[HSE06 hybrid DFT] In2Al5P4As3 in R3m, neutral In vacancy (site 2 of 2), 42-atom cell (remark: doubtful): total spin moment m_s of the cell = 0.500 Bohr magnetons, max. atomic spin moment m_s = 0.456 Bohr magnetons
[DFT (PBEsol)] PuRh2Si2 in I4/mmm, Al_{Si}, substituted fraction x = 1/10 (remark: not the ground state): N(E) within ~0.4 eV of E_F = 1.573 states/eV per atom, electron spin polarization in an energy window around E_F = 71.76 %, total spin moment m_s of the cell = 26.79 Bohr magnetons, max. atomic spin moment m_s = 4.866 Bohr magnetons
[HSE06 hybrid DFT] LaY4Ag in P4/mmm, (1 1 0) surface plane, d_slab = 10.1 Å: calculated band gap E_g = 0.0 eV
[DFT (PBEsol)] Co2Pt3Cu in P4/mmm, (1 0 1) surface plane, d_slab = 7.8 Å: N(E) within ~0.2 eV of E_F = 1.085 states/eV per atom, electron spin polarization in an energy window around E_F = -51.37 %, max. atomic spin moment m_s = 2.035 Bohr magnetons